## Pb4Cu(SO4)2(OH)6 (space group P-1)
r²SCAN shifted to the HSE06 gap results
long-wavelength limit of the optical refractive index n∞: 1.80
electronic part of the relative permittivity (εel): 3.24
refractive index at a wavelength of 589 nm: 1.82
Δn(λ → ∞): 0.027
Δn at 589 nm: 0.030
Abbe number (νd): 48
measured: refractive index 1.927 (chenite, single crystal, at 589 nm, greatest principal value)

## Ba1 Cd1 Sb2 Yb1 (space group #36)
r²SCAN+rVV10 results
density of states at the Fermi energy: 0.26 per eV per atom

## Gd5 Sn3 (space group #193)
r2SCAN meta-GGA results
density of states at the Fermi energy: 0.29 per eV per atom

## Ba1 Ga1 O5 W1 (space group #15)
r²SCAN+U results
me* (DOS): 3.6 m_e
NC (300 K): 1.7e+20 cm⁻³
energy offset of the next same-spin conduction band: 0.03 eV
effective hole mass: 3.1 m_e
hole DOS mass mdh: 7.3 m_e
effective DOS Nv (T = 300 K): 5e+20 cm⁻³

## Ba1 N3 Sr1 Ta1 (space group #15)
r²SCAN shifted to the HSE06 gap results
calculated offset of the absorption onset above the band gap: 0.58 eV
photon energy at which the direct absorption coefficient reaches 10 μm⁻¹: 3.05 eV
direct absorption coefficient at 589 nm: 0.00 per μm
ideal solar cell efficiency η (thickness L = 0.5 μm, direct absorption): 5.1 %

## Ga9 Ir2 La3 (space group #71)
r2SCAN meta-GGA results
plasma frequency: 2.63 eV
rms band velocity at the Fermi level: 3.48 ×10⁵ m/s
product of resistivity and mean free path: 28.0 ×10⁻¹⁶ Ω m²
minimum plasma energy ħω_p: 2.12 eV
maximum plasma energy ħω_p: 3.16 eV
ρ0λ along the best axis: 22.0 ×10⁻¹⁶ Ω m²

## Cu1 Hf1 Rh1 Sc1 (space group #216)
r2SCAN meta-GGA results
closest Hf–Rh contact distance: 2.80 Å
closest Sc–Cu contact distance: 2.80 Å
closest Sc–Rh contact distance: 2.80 Å

## Sr3Zn2Al7 (space group R-3m)
r2SCAN meta-GGA results
compression modulus: 58 GPa